Simulation summary

Task: estimate the r2SCAN-D4//ωB97X-D3(BJ) result for the process CoH(g) + e⁻ → Co(g) + H⁺(g) + 2e⁻ (remark: not checked against measurements; the double hybrid and the other functionals disagree).
Answer: thermochemical threshold at 0 K 16.22 eV